DFT results

- rhombohedral BaSn₂As₂ (space group R3̄m, no. 166): r2SCAN+rVV10 density of states at the Fermi energy 0.009 per eV per atom
- rhombohedral Hf₂V₃Ga (space group R3̄m, no. 166): r²SCAN density of states at the Fermi energy 1.11 per eV per atom